Calculated properties

r2SCAN+U+rVV10 predicts that NiMg2Cl6 in C2/m, monoclinic has a formation energy from the elements of -1.78 eV/atom. r²SCAN predicts that Rh3InO6 in Cmmm, orthorhombic has a formation energy from the elements of -1.12 eV/atom. r²SCAN predicts that Co2Hf3 in Immm, orthorhombic has a formation energy from the elements of -0.16 eV/atom. r²SCAN gives Ga2Ca2Sr in P4/mbm, tetragonal a formation energy from the elements of -0.37 eV/atom. r²SCAN gives NiZnSb in F-43m a formation energy from the elements of -0.24 eV/atom. r²SCAN predicts that V2AmBiO8 in I-4m2, tetragonal has a formation energy from the elements of -2.56 eV/atom. r²SCAN gives AlFe2YC in Cmcm, orthorhombic a formation energy from the elements of -0.24 eV/atom. r²SCAN predicts that NH4CsF2 in Pnma, orthorhombic has a formation energy from the elements of -1.42 eV/atom. r²SCAN predicts that Rh2Zr in Pnma, orthorhombic has a formation energy from the elements of -0.80 eV/atom. r2SCAN+rVV10 predicts that NiHfTe in Cmcm has a formation energy from the elements of -0.63 eV/atom. r²SCAN gives Na2MnTiS4 in P2/m a formation energy from the elements of -1.40 eV/atom. r²SCAN predicts that In2PtLa8 in C2/m, monoclinic has a formation energy from the elements of -0.50 eV/atom. r²SCAN predicts that GaCuHf4 in P4/mcc, tetragonal has a formation energy from the elements of -0.26 eV/atom. r2SCAN+rVV10 predicts that AuRbI2 in R-3m, rhombohedral has a formation energy from the elements of -0.73 eV/atom. r²SCAN predicts that ErCuTe2O6Br in P2_1/c, monoclinic has a formation energy from the elements of -1.70 eV/atom. r2SCAN+U predicts that Ce2O2BrCl in P4mm, tetragonal has a formation energy from the elements of -3.40 eV/atom. r²SCAN predicts that Pt3Pd4Zr in Immm, orthorhombic has a formation energy from the elements of -0.56 eV/atom. r²SCAN predicts that Mn3Pr2Sb4S12 in P-1, triclinic has a formation energy from the elements of -1.03 eV/atom. r²SCAN gives cobalt phosphoselenide in P2_1/c, monoclinic a formation energy from the elements of -0.47 eV/atom. r²SCAN gives Ga2RhRu in P4/mmm, tetragonal a formation energy from the elements of -0.58 eV/atom. r2SCAN+rVV10 gives In5MgSe8 in F-43m, cubic a formation energy from the elements of -0.76 eV/atom. r2SCAN+U predicts that KPuO2(CO3) in P63/mmc has a formation energy from the elements of -2.49 eV/atom. r²SCAN predicts that CeTlRbF6 in P4_2nm, tetragonal has a formation energy from the elements of -3.31 eV/atom. r2SCAN+rVV10 predicts that Pa3Tl2Se8 in C2/m, monoclinic has a formation energy from the elements of -1.26 eV/atom. r²SCAN gives Zn24Sc5 in I-43m, cubic a formation energy from the elements of -0.25 eV/atom. r2SCAN+rVV10 gives Rb3Ag2SnCl9 in P-3m1 a formation energy from the elements of -1.54 eV/atom. r²SCAN predicts that Ni3Si4 in C2/m, monoclinic has a formation energy from the elements of -0.36 eV/atom. r²SCAN predicts that UNa2O2Se2 in C2/m, monoclinic has a formation energy from the elements of -2.12 eV/atom. r2SCAN+rVV10 gives InY2Rb3S6 in C2/m, monoclinic a formation energy from the elements of -1.80 eV/atom. r²SCAN gives PuHfF6 in Fm-3m a formation energy from the elements of -3.84 eV/atom. r2SCAN+rVV10 gives C14H12O2Se in C2/c a formation energy from the elements of -0.06 eV/atom. r²SCAN gives Au3AgPt in C2/c, monoclinic a formation energy from the elements of -0.02 eV/atom.